Calculations on a neutral Fe vacancy in FePSe in P21/c (48-atom cell, from the pure elements) with TM (remark: doubtful: it includes the strain energy of another functional's geometry) yield an energy of formation of 3.11 eV.
With r2SCAN, we obtain for a Ge(Bi) center in orthorhombic CaAuBi in Cmc21 (1/8 substitution) a density of electronic states g(E) within roughly 0.4 eV on either side of the Fermi level of 0.140 states/eV per atom.
Calculations on a Cr(Pb) center (6-fold site) in minium (Pb3O4) (1/12 substitution) with PBEsol yield a net magnetic moment of the simulation cell (spin only) of 2 μB and a highest spin magnetic moment among all atomic sites of 1.670 μB.
Calculations on a V(Ti)^× center (site 4 of 4) in monoclinic ZrNbTi6Si8 in P2/m (simulation box of 32 atoms) with r²SCAN+SOC yield a density of electronic states g(E) within roughly 0.4 eV on either side of the Fermi level of 0.560 states/eV per atom.
With PBEsol, we obtain for NbRhAl2 in P4/mmm a C13 of 137.3 GPa, a C33 of 227.8 GPa, a C44 of 126.6 GPa, a polycrystalline Poisson's ratio ν (Hill average) of 0.286, an aggregate compressional wave velocity VP of 6.458 km/s and an isotropic aggregate VS of 3.533 km/s.
With PBEsol, we obtain for a P(O) center (next to 1 Ge and 1 Hf) in trigonal Sr3HfGe2O9 in P-3m1 (1/27 substitution) a net magnetic moment of the simulation cell (spin only) of 1 μB and a highest spin magnetic moment among all atomic sites of 0.332 μB.
Calculations on a V(Cl)^× center in tetragonal Cs2TeCl4Br2 in I4/mmm (pure-element reservoirs, 36-atom supercell) with SevenNet-l3i5 (machine-learned potential) yield an energy of formation of 1.22 eV.
With PBEsol, we obtain for orthorhombic Mo2CoNiGe2 in Pmc21 a density of electronic states g(E) within roughly 0.4 eV on either side of the Fermi level of 0.894 states/eV per atom and a mixing energy relative to MoCoGe and MoNiGe in the Pnma structure of 9.391 meV per atom.
With rev-vdW-DF2, we obtain for the (110) surface plane of tetragonal V3W3N4 in P4mm (slab thickness = 4.1 Å) a density of electronic states g(E) within roughly 0.2 eV on either side of the Fermi level of 0.625 states/eV per atom.
With r2SCAN, we obtain for a Li(Au) center in cubic YPtAuIn in F-43m (1/8 substitution) a substitution energy E_sub of -0.08 eV.
With PBEsol, we obtain for the (11-20) surface plane of rhombohedral Mg2YPd4Al in R-3m (slab thickness = 11.3 Å) a density of electronic states g(E) within roughly 0.2 eV on either side of the Fermi level of 0.477 states/eV per atom.
With HSE03, we obtain for a Pb(Al) center (8-fold site) in rhombohedral RhCo2NiAl4 in R-3m (doped with 25% lead) a density of electronic states g(E) within roughly 0.4 eV on either side of the Fermi level of 0.228 states/eV per atom, a spin polarization around the Fermi energy of 15.62 %, a net magnetic moment of the simulation cell (spin only) of 3.072 μB and a highest spin magnetic moment among all atomic sites of 1.704 μB.
With r2SCAN, we obtain for a Ru(In)^× center in tetragonal Nb2Ru3In in P4/mmm (simulation box of 24 atoms) a density of electronic states g(E) within roughly 0.4 eV on either side of the Fermi level of 0.847 states/eV per atom.
Calculations on the (10-10) surface plane of trigonal MgLaPd2Ge2 in P-3m1 (slab thickness = 3.7 Å) with PBEsol yield a work function of 4.15 eV.
Calculations on Ag substituting for Rh (site 2 of 3) in W4Rh5Zn in P4/mmm (10% Ag) with PBEsol yield a density of electronic states g(E) within roughly 0.4 eV on either side of the Fermi level of 0.565 states/eV per atom.
Calculations on a Pb(Sn) center in rhombohedral In6Sn in R-3 (1/5 substitution) with PBEsol (remark: doubtful) yield a density of electronic states g(E) within roughly 0.4 eV on either side of the Fermi level of 0.520 states/eV per atom.